{"formula": "In3Ga2As4Sb", "sg": "R3m", "case": "-1% biaxial strain in the (0001) plane", "xc": "DFT (r2SCAN)", "volume per atom [Å^3/atom]": 27.1}
{"formula": "CsCl-type TiRe", "xc": "hybrid DFT (HSE06)", "remark": "doubtful: it includes the strain energy of another functional's geometry", "heat of formation [eV per atom]": -0.46}
{"formula": "SrMgSF₂", "sg": "P4mm", "xc": "PET-MAD-S 1.6 (machine-learned potential)", "elastic modulus C44 [GPa]": 28.21, "ν (Hill average)": 0.292, "longitudinal sound speed in the polycrystalline material [km/s]": 5.412, "transverse elastic wave velocity in the polycrystal [km/s]": 2.933, "ΘD (elastic) [K]": 377.1}
{"formula": "K2Tl3InI6", "sg": "C2", "xc": "hybrid DFT (HSE06)", "volume per atom [Å^3/atom]": 45.0}
{"formula": "Bi₂TlO₄F", "sg": "C2/m", "xc": "DFT (r2SCAN)", "static εr": 39.5}
{"formula": "W4Si3C", "sg": "Fmm2", "xc": "DFT (PBEsol)", "heat of formation [eV per atom]": 0.10}
{"formula": "Y3IrZn2", "sg": "P4/mmm", "xc": "DFT (PBEsol)", "bulk modulus B0 [GPa]": 84}
{"formula": "Rh₂Ga₂Ge", "sg": "P3̄m1", "xc": "DFT (PBEsol)", "ρ(300 K) [micro-ohm cm]": 30.6}
{"formula": "Cd₂HfSnO₆", "sg": "R3", "case": "under biaxial strain of -3% in the (0001) plane", "xc": "hybrid DFT (HSE06)", "theoretical lowest direct bandgap [eV]": 3.784}
{"formula": "PtBiTe", "sg": "Pmn2₁", "case": "uniaxially strained by +0.8% along [001]", "xc": "DFT (PBEsol)", "electronic density of states near the Fermi level (within about 0.2 eV) [states/eV per atom]": 0.524, "E_strain [meV per atom]": 0.503, "uniaxial stress (+ tensile, − compressive) [GPa]": 0.745}
{"formula": "BaCu₂SiSe₂Te₂", "sg": "C2", "xc": "DFT (PBEsol)", "ΘD (elastic) [K]": 188.6}
{"formula": "NaIn2GaI4", "sg": "P2/m", "case": "+0.75% uniaxial strain along [001]", "xc": "hybrid DFT (HSE06)", "theoretical lowest direct bandgap [eV]": 1.920}
{"formula": "FrPtF₆", "sg": "R3̄m", "case": "(0001) biaxial strain, ε∥ = +2%, ε⊥ = 0", "xc": "SCAN", "electronic density of states near the Fermi level (within about 0.2 eV) [states/eV per atom]": 1.729}
{"formula": "Ti3Te4", "sg": "R-3m", "xc": "DFT-LDA", "theoretical electronic band gap [eV]": 0.00}
{"formula": "Na₂RuI₆", "sg": "R3̄", "xc": "hybrid DFT (HSE06)", "net magnetic moment μ [μB/atom]": 0.22}
{"formula": "GaAl₂In₂BAs₆", "sg": "Cm", "xc": "r2SCAN+D3(BJ)", "hole effective mass (harmonic mean over directions) [mₑ]": 0.169, "GaAl₄BAs₆–GaIn₄BAs₆ mixing energy (Cm endmembers as reference) [meV per atom]": -5.391}